Within r2SCAN+U, RbUF5 (P21/c) is found to have a U spin moment magnitude (with SOC) of 1.56 μB and a net spin moment with SOC of 1.90 μB per formula unit.

Li$_{2}$CoSnO$_{4}$ (C2, monoclinic) was studied in r2SCAN+U, where its Co spin moment magnitude (with SOC) equals 2.58 μB.

Within r2SCAN+rVV10, Fr2LiAmBr6 (Fm-3m) is found to have an Am spin moment magnitude (with SOC) of 5.64 μB and a net spin moment with SOC of 5.84 μB per formula unit.

Within r²SCAN, Ta$_{2}$VSn (Ama2, orthorhombic) is found to have a V spin moment magnitude (with SOC) of 1.08 μB.

Within r²SCAN, Na3Sr2NpO6 (C2/m) is found to have a Np spin moment magnitude (with SOC) of 1.69 μB and a net spin moment with SOC of 1.88 μB per formula unit.

Within r²SCAN, WMoCr$_{2}$ (P4/mmm, tetragonal) is found to have a W spin moment magnitude (with SOC) of 0.20 μB, a Mo spin moment magnitude (with SOC) of 0.27 μB, a Cr spin moment magnitude (with SOC) of 0.43 μB and a net spin moment with SOC of 0.28 μB per formula unit.

LiCaPuO$_{5}$ (C2/c, monoclinic) was studied in r2SCAN+U, where its Pu spin moment magnitude (with SOC) equals 1.02 μB.

LaBi3Ni4O12 (P1) was studied in r2SCAN+U, where its Ni spin moment magnitude (with SOC) equals 1.65 μB.

Within r2SCAN+rVV10, Ba$_{2}$Cu$_{2}$NpSe$_{5}$ (C2/m, monoclinic) is found to have a Np spin moment magnitude (with SOC) of 2.96 μB.

FrYbCuS$_{3}$ (Cmcm, orthorhombic) was studied in r2SCAN+rVV10, where its Yb spin moment magnitude (with SOC) equals 0.60 μB, its Cu spin moment magnitude (with SOC) equals 0.32 μB and its S spin moment magnitude (with SOC) equals 0.14 μB.

ScTiCoIr (F$\bar{4}$3m, cubic) was studied in r²SCAN, where its Ti spin moment magnitude (with SOC) equals 0.22 μB, its Co spin moment magnitude (with SOC) equals 1.54 μB, its Ir spin moment magnitude (with SOC) equals 0.16 μB and its net spin moment with SOC equals 1.01 μB per formula unit.

Ra3EuNb2O9 (P-3m1) was studied in r²SCAN, where its Eu spin moment magnitude (with SOC) equals 6.39 μB and its net spin moment with SOC equals 6.97 μB per formula unit.